* ceria (CeO2) [Fm-3m], Mg on Ce's site, in the growth that favours it most, with chemical potentials relative to the elements of -4.85 eV for Mg and -8.97 eV for Ce: r2SCAN with HSE06 band edges (remark: not checked against measurements) defect formation energy at the valence band maximum (q = +3) 1.45 eV, defect formation energy at the valence band maximum (q = +1) 2.41 eV, defect formation energy at the valence band maximum (q = 0) 3.60 eV, defect formation energy at the valence band maximum (q = -1) 5.64 eV, defect formation energy at the valence band maximum (q = -2) 6.52 eV, formation energy with the Fermi level at midgap 2.89 eV
* trigonal Te [P3121], P_i, best-case growth conditions for incorporation, μ_P = 0 eV with the elemental standard state as zero: r2SCAN+rVV10 with HSE06 band edges (remark: an unsure finite-size correction; a lower state may be missing; not checked against measurements) defect formation energy at the valence band maximum (q = +3) 1.60 eV, defect formation energy at the valence band maximum (q = +2) 1.75 eV, defect formation energy at the valence band maximum (q = +1) 1.80 eV, defect formation energy at the valence band maximum (q = 0) 2.15 eV, defect formation energy at the valence band maximum (q = -1) 2.56 eV, formation energy with the Fermi level at midgap 2.10 eV